DFT results

Q: What does r2SCAN give for Ti5Ir6Ga (Immm)?
A: The Fermi-level density of states is 0.50 per eV per atom.

Task: estimate the r2SCAN result for IrZn3 (P63/mmc).
Answer: Fermi-level density of states 0.34 per eV per atom

Task: estimate the r2SCAN result for Y4Rh9Si5 (R-3m).
Answer: Fermi-level density of states 0.43 per eV per atom

Task: estimate the r2SCAN result for RhPdP (P4/nmm).
Answer: Fermi-level density of states 0.17 per eV per atom

Task: estimate the r2SCAN result for MnPd8V2 (C2/m, monoclinic).
Answer: Fermi-level density of states 0.62 per eV per atom

Q: What does r2SCAN+rVV10 give for BiSb2Te3 (P-3m1)?
A: The Fermi-level density of states is 0.021 per eV per atom.

Q: What does r2SCAN give for In5La4Pt2 (P2/m, monoclinic)?
A: The Fermi-level density of states is 0.70 per eV per atom.

Q: What does r2SCAN+rVV10 give for Tl3MnPu2Se6 (C2/m)?
A: The Fermi-level density of states is 0.27 per eV per atom.